In4Ga4S3Se5 in P3m1; r²SCAN+D3(BJ); a-axis length: 3.819 Å; cell parameter along the c axis: 32.60 Å
rhombohedral Al5Ga3P8 in R3m, neutral gallium monovacancy (V(Ga)) (site 1 of 3), 48-atom cell, from the pure elements; MACE-MPA-0 (machine-learned potential); defect formation energy: 3.15 eV